DFT results

Formula; System; Method; Remark; Result
WCl5(OH2)(g) dissociating to WCl5(g) and H2O(g); -; r²SCAN-D4//ωB97X-D3(BJ); not checked against measurements; bond dissociation energy (BDE) at 0 K 0.63 eV
zinc blende gallium arsenide; H interstitial (H_i), charge 0, spin 1/2, about C3v symmetry, nucleus: Ga with 4 As at 2.43 to 2.46 Å, 6.8 Å from the atom with the most spin, mean of 3 alike; DFT-HSE06; "this charge is never the stable one; the isotropic part lacks core polarization"; "isotropic hf interaction constant a of ⁶⁹Ga 62.9 MHz; ⁶⁹Ga anisotropic hyperfine parameter b (A∥ = a + 2b) 1.94 MHz"
zinc blende Ge0.5Si0.5; Ge-site Co (CoGe), ordered structure, -1 charge state; DFT-r2SCAN; "rough, as its electronic state depends on the k-points; rough, as its distortion may be an artifact of one k-point"; "minimum principal value of the onsite force-constant tensor Φii of the cobalt atom 12.6 eV/Å²; Co self-force constant in the principal direction of intermediate stiffness 13.3 eV/Å²; maximum principal value of the onsite force-constant tensor Φii of the cobalt atom 20.1 eV/Å²"
reaction RuO(PhEt)* → RuO* + PhEt* on Ru(10-15); PhEt: ethylbenzene; harmonic transition-state theory on RPBE//rev-vdW-DF2; the barrier may be too low, as DFT didn't follow the whole path; "decadic logarithm of the forward rate coefficient in s⁻¹ at 200 °C 9.6; decadic logarithm of the forward rate coefficient in s⁻¹ at 300 °C 10.2; decadic logarithm of the forward rate coefficient in s⁻¹ at 400 °C 10.6; log10 of the site-normalized backward rate constant in s⁻¹ at unit coverages, 300 °C 6.5"